DFT results

According to r2SCAN+rVV10, ZnEt2 adsorbed on hydroxylated α-Al2O3(0001), with 5.1 terminal OH and 5.1 bridging OH per nm² (adsorbed without dissociation, 0.73/nm²) has a shortest bond from adsorbate Zn to surface O of 2.32 Å and a largest change in Zn-C bond length on adsorption of 0.025 Å.